Computed values

Q: What does LDA give for Co2 Ge1 Pt1 Si2 Ti3 (No. 38)?
A: The density of states N(E) averaged over approximately E$_F$ ± 0.4 eV is 0.767 states/eV per atom.

Task: estimate the SCAN result for an Au-for-Pt substitution in platinum monoxide (PtO) (No. 131) (site fraction 1/16) (remark: doubtful).
Answer: net spin magnetization integrated over the cell 0.175 μB and maximum spin magnetic moment on a single atom 0.174 μB

Task: estimate the PBE+D3(BJ) result for Ca1 F4 Sr1 (No. 123).
Answer: average volume per atom 15.3 Å³ per atom

Q: What does HSE give for Hf3 Se8 Zr1 (No. 164)?
A: The computed widest band gap in the vicinity of the Fermi level is 0.796 eV and the computed HOMO-LUMO energy gap ΔE$_{HL}$ is 0.796 eV.

Task: estimate the GGA-PBE result for a neutral vacancy on the Si sublattice in α-quartz silicon dioxide (No. 152) (27-atom simulation cell).
Answer: mean outward relaxation of the nearest neighbours around the defect -0.096 Å and largest displacement magnitude among host-lattice atoms 0.461 Å

Task: estimate the SevenNet-0 (machine-learned potential) result for Al1 In1 O3 (No. 8).
Answer: compression modulus 96 GPa

Q: What does PBE+D3(BJ) give for Mo3 S8 W1 (No. 1)?
A: The unit-cell edge length a is 3.155 Å, the lattice constant b is 5.464 Å and the c is 12.15 Å.

Task: estimate the GGA-PBEsol result for a Fe-for-Al substitution in wurtzite aluminium nitride (No. 186) (1-in-18 doping, with -0.5% equibiaxial strain parallel to (0001)).
Answer: unit-cell edge length a 3.098 Å, c 5.015 Å, mean dopant-site bond length (CN = 4) 1.946 Å and change in average atomic volume 0.334 %